Simulation summary

formula	symmetry	system	method	q$_{Bader}$(Ni) [e]	atomic magnetic moment of nickel [μ_B]	defect relaxation volume [Å3]	minimum Ni-Ti distance [Å]	minimum Ni-Al distance [Å]
Ti$_2$AlC	No. 194	substitutional Ni impurity at the Al site	DFT (r2SCAN)	-1.27	0	-4.1	2.85	2.95